Simulation summary

Compound	Symmetry	System	Theory	Remark	Result
Sc₃CuSiS₇	P6₃	sheared by +2.25% between the [11̄00] and [112̄0] axes	DFT (PBEsol)	-	calculated energy gap 1.5 eV
NaBaZrNbO₆	F4̄3m	-	DFT (PBEsol)	-	calculated density 5.414 g/cc; mean nearest-neighbour distance 2.175 Å; lattice constant a 8.145 Å; mean bond length between the Zr site and its 6 nearest neighbours 2.087 Å
Ag₂MgSiS₂Se₂	C2	-	HSE06 hybrid DFT	doubtful: it includes the strain energy of another functional's geometry	formation energy from the elements -0.7 eV per atom
InTe₂	P3̄m1	-	MS-B86bl	-	mean atomic volume 30 Å^3/atom
Cu2ZnSnS4	Ama2	-	v2-sregTM	-	calculated energy gap 0.0 eV
Ti₃PbO	Pm3̄m	-	r2SCAN+rVV10	-	average DOS within approximately ±0.2 eV of the Fermi level 0.694 states/eV per atom; spin polarization around the Fermi energy -2.66 %; largest atomic spin magnetic moment 0.845 μ_B
CoAu₇	I4/mmm	-	EAM (force field)	not the ground state	elastic stiffness c44 49.29 GPa; ν_VRH 0.409; longitudinal wave speed cL in a polycrystal 3.447 km s⁻¹; polycrystalline shear wave velocity 1.352 km s⁻¹; ΘD (elastic) 180.2 K
Ge5Se5S	Cm	-	DFT (PBEsol)	-	lattice constant a 6.611 Å; b-axis lattice constant 11.39 Å; unit-cell parameter c 6.703 Å; calculated density 5.523 g/cc; mean nearest-neighbour distance 2.587 Å; β (conventional cell) 109.7 deg
VMn	Imma	-	r2SCAN meta-GGA	-	formation energy from the elements 0.0 eV per atom
CrV₃P₄	Pm	biaxially strained by +2% in the (001) plane	PET-MAD-S 1.6 (machine-learned potential)	-	mean atomic volume 13 Å^3/atom
ZrSPo	Pnma	+2% uniaxial strain along [100]	r2SCAN+rVV10	-	mean atomic volume 29 Å^3/atom
GeSiO₄	Fdd2	uniaxial strain ∥ [001]: -1.5%	HSE06 hybrid DFT	-	calculated energy gap 6.5 eV